Simulation summary

Calculations on AlCuRu₂ (Fm3̄m, No. 225) with RPA@r2SCAN yield a formation energy of -0.06 eV atom⁻¹.
Calculations on Ca₂CuInS₄ (I4̄2m, No. 121) with DFT-r2SCAN yield a D_calc of 3.115 g/cm3, an average nearest-neighbour interatomic distance of 2.471 Å, a unit-cell parameter a of 5.870 Å, a unit cell dimension c of 11.97 Å and an average distance from the Ca site to its 4 nearest neighbors of 2.690 Å.